Calculations on orthorhombic SrCoO₂ in #31 with DFT (r2SCAN) yield an energy of formation of -2.02 eV per atom.

With r²SCAN+U, we obtain for monoclinic CaScGaO₄ in #14 (non-spin-polarized) an energy of formation of -3.08 eV per atom.

With DFT (r2SCAN), we obtain for La3LuO6 in C2/m an energy of formation of -3.68 eV per atom.

Calculations on tetragonal FeIrPd₂ in #139 with DFT (r2SCAN) yield an energy of formation of 0.01 eV per atom.

With r²SCAN+rVV10, we obtain for tetragonal tellurium diiodide (TeI₂) in #136 an energy of formation of 0.03 eV per atom.

Experimentally, HfO2 (monoclinic, P21/c) has a formation enthalpy of -1113 kJ/mol (298 K). Calculations on trigonal hafnium oxide (HfO₂) in #162 with r²SCAN+U yield an energy of formation of -3.76 eV per atom.

With DFT (r2SCAN), we obtain for cubic NaIF₆ in #225 an energy of formation of -1.96 eV per atom.

Calculations on trigonal Co₃Ni₃C in #164 with DFT (r2SCAN) yield an energy of formation of 0.10 eV per atom.

With DFT (r2SCAN), we obtain for orthorhombic Cs₂NiO₃ in #64 an energy of formation of -1.22 eV per atom.

Calculations on tetragonal GeW₂O₆ in #136 with DFT (r2SCAN) yield an energy of formation of -1.97 eV per atom.

With r²SCAN+rVV10, we obtain for WCu3As4 in Cmc21 an energy of formation of 0.09 eV per atom.

With r²SCAN+rVV10, we obtain for tetragonal Mg₂Ti₂Se₅ in #139 an energy of formation of -1.27 eV per atom.